{"formula": "neutral Fe atom interacting with a neutral Y atom in vacuum", "case": "lowest-energy state found, with respect to the isolated atoms", "xc": "scalar-relativistic r²SCAN", "remark": "not checked against measurements", "interaction energy ΔE_int at 2 Å [eV]": -1.932}
{"formula": "pristine surface of amorphous InGaZnO4", "case": "surface Zn atom (bonded to 3 O, and to N of the adsorbate; 1.6 Å below the adsorbate-free surface's top heavy atom) beside reacted SiH(NMe2)3 (split into C6H18N3Si (on O and Zn) and H (on Ga)), coverage 0.86 × 10¹⁴ cm⁻²", "xc": "r²SCAN ΔSCF on r²SCAN+rVV10 geometries", "remark": "its lab check passed, but had no case like this; one small patch, and a learned potential made the glass; other products may be lower", "XPS chemical shift of Zn 2p3/2 from the substrate component [eV]": 0.09, "initial-state term of ΔEB(Zn 2p3/2) relative to the substrate line [eV]": 0.06, "core-hole screening contribution to the Zn 2p3/2 BE shift relative to the substrate signal [eV]": 0.03}